{"compound": "GdSb", "space_group": "Fm-3m", "method": "r2SCAN+rVV10", "largest atom-resolved magnetic moment [Bohr magnetons]": 7.08, "saturation magnetic polarisation Js [T]": 0.00, "Fermi-level spin polarization magnitude [%]": 0.00, "E(lowest non-FM order) − E(FM) [meV per magnetic atom]": -8}